DFT results

Formula & Space group & System & Method & Remark & Calculated largest Eg near the Fermi energy [eV] \\
\hline
SnPN3 & Amm2 & neutral P vacancy, 30-atom cell & r2SCAN0 & doubtful & 2.379 \\